Simulation summary

compound	symmetry	theory	result
CoNi2Ti	P4/mmm	r2SCAN	mean net atomic charge of Ti from Bader analysis 1.43 e; mean net atomic charge of Co from Bader analysis -0.40 e; mean net atomic charge of Ni from Bader analysis -0.51 e
Au4SbSi	P-1	r2SCAN	mean net atomic charge of Au from Bader analysis -0.38 e; mean net atomic charge of Si from Bader analysis 0.98 e; mean net atomic charge of Sb from Bader analysis 0.55 e
Cl6GeSc4	Pbam	r2SCAN+rVV10	mean net atomic charge of Sc from Bader analysis 1.69 e; mean net atomic charge of Ge from Bader analysis -2.07 e; mean net atomic charge of Cl from Bader analysis -0.78 e
AcNaO4Sr2	P2/m	r2SCAN	mean net atomic charge of Na from Bader analysis 0.86 e; mean net atomic charge of Sr from Bader analysis 1.54 e; mean net atomic charge of Ac from Bader analysis 2.14 e; mean net atomic charge of O from Bader analysis -1.52 e
CrGe2	Pnma	r2SCAN	mean net atomic charge of Cr from Bader analysis 0.69 e; mean net atomic charge of Ge from Bader analysis -0.35 e
CoCu2	Cmcm	r2SCAN	mean net atomic charge of Co from Bader analysis 0.06 e; mean net atomic charge of Cu from Bader analysis -0.03 e
H5Li2Pd	Cmcm	r2SCAN	mean net atomic charge of Li from Bader analysis 0.88 e; mean net atomic charge of Pd from Bader analysis 0.07 e; mean net atomic charge of H from Bader analysis -0.37 e
O3-type NaS2V	-	r2SCAN	mean net atomic charge of Na from Bader analysis 0.86 e; mean net atomic charge of V from Bader analysis 1.56 e; mean net atomic charge of S from Bader analysis -1.21 e
HfRh5Sc2Si2	P4/mbm	r2SCAN	mean net atomic charge of Sc from Bader analysis 1.68 e; mean net atomic charge of Hf from Bader analysis 1.68 e; mean net atomic charge of Rh from Bader analysis -1.23 e; mean net atomic charge of Si from Bader analysis 0.56 e
CoNiP2	Pmc21	r2SCAN	mean net atomic charge of Co from Bader analysis 0.27 e; mean net atomic charge of Ni from Bader analysis 0.25 e; mean net atomic charge of P from Bader analysis -0.26 e
Se8SrZr4	R-3m	r2SCAN+rVV10	mean net atomic charge of Sr from Bader analysis 1.52 e; mean net atomic charge of Zr from Bader analysis 1.93 e; mean net atomic charge of Se from Bader analysis -1.16 e
Cr2GaTe4	Fd-3m	r2SCAN+rVV10	mean net atomic charge of Ga from Bader analysis 0.62 e; mean net atomic charge of Cr from Bader analysis 1.00 e; mean net atomic charge of Te from Bader analysis -0.65 e
Sr2Pt3Al4Ge	P-4m2	r2SCAN	mean net atomic charge of Sr from Bader analysis 1.40 e; mean net atomic charge of Pt from Bader analysis -2.79 e; mean net atomic charge of Al from Bader analysis 1.72 e; mean net atomic charge of Ge from Bader analysis -1.29 e
RhGa3	Cmcm	r2SCAN	mean net atomic charge of Rh from Bader analysis -0.92 e; mean net atomic charge of Ga from Bader analysis 0.31 e
Rh3Ta2Zn	P-3m1	r2SCAN	mean net atomic charge of Ta from Bader analysis 1.33 e; mean net atomic charge of Rh from Bader analysis -1.00 e; mean net atomic charge of Zn from Bader analysis 0.34 e
Li5TcN4	Pmmn	r2SCAN	mean net atomic charge of Li from Bader analysis 0.87 e; mean net atomic charge of Tc from Bader analysis 1.92 e; mean net atomic charge of N from Bader analysis -1.57 e
F6Li2MnPb	R3	r2SCAN+U	mean net atomic charge of Li from Bader analysis 0.92 e; mean net atomic charge of Pb from Bader analysis 1.61 e; mean net atomic charge of Mn from Bader analysis 1.64 e; mean net atomic charge of F from Bader analysis -0.85 e
ordered Zr4.5Ti0.5In	P4/mmm	r2SCAN	mean net atomic charge of Zr from Bader analysis 0.31 e; mean net atomic charge of Ti from Bader analysis 0.25 e; mean net atomic charge of In from Bader analysis -1.50 e
C3H9Cl2N5	P-1	r2SCAN+rVV10	mean net atomic charge of C from Bader analysis 0.71 e; mean net atomic charge of H from Bader analysis 0.45 e; mean net atomic charge of N from Bader analysis -0.94 e; mean net atomic charge of Cl from Bader analysis -0.75 e
CdMgTe4Zn2	I-42m	r2SCAN+rVV10	mean net atomic charge of Mg from Bader analysis 1.60 e; mean net atomic charge of Cd from Bader analysis 0.59 e; mean net atomic charge of Zn from Bader analysis 0.62 e; mean net atomic charge of Te from Bader analysis -0.86 e
LaMg2Ni2	I4/mmm	r2SCAN	mean net atomic charge of La from Bader analysis 1.37 e; mean net atomic charge of Mg from Bader analysis 1.36 e; mean net atomic charge of Ni from Bader analysis -2.05 e
Rh4SbSn	Cmcm	r2SCAN	mean net atomic charge of Rh from Bader analysis -0.37 e; mean net atomic charge of Sn from Bader analysis 0.86 e; mean net atomic charge of Sb from Bader analysis 0.64 e
Ag5YZn7	Imm2	r2SCAN	mean net atomic charge of Y from Bader analysis 1.71 e; mean net atomic charge of Ag from Bader analysis -0.41 e; mean net atomic charge of Zn from Bader analysis 0.05 e
Li3O10V5	P-1	r2SCAN+U	mean net atomic charge of Li from Bader analysis 0.91 e; mean net atomic charge of V from Bader analysis 2.02 e; mean net atomic charge of O from Bader analysis -1.28 e